Computed values

substitutional As on a threefold-coordinated C site with three Si neighbors near the 4H-SiC/SiO₂ interface (polar faces), 0.9 Å deep in 4H-SiC, interface 2, C-face (0001̄) 4H-SiC/SiO₂ by hybrid DFT (HSE06) (remark: one site in one model; shallow levels aren't counted) -> stable charge state at the VBM of 4H-SiC 1 e, q(EF = EC), 4H-SiC 0.00 e